SnO (tin monoxide) (Pmn2₁, #31) by DFT-r2SCAN => ⟨ε∞⟩ 6.30, mean static relative permittivity εs 11.6, average polar phonon energy 57 meV, mean phonon frequency 32 meV; vs measured: SnO (tP4, P4/nmm): static permittivity 9.72
Cd2 Hg1 Te3 (Cc, #9) by r²SCAN+rVV10 and r²SCAN => ⟨ε∞⟩ 9.21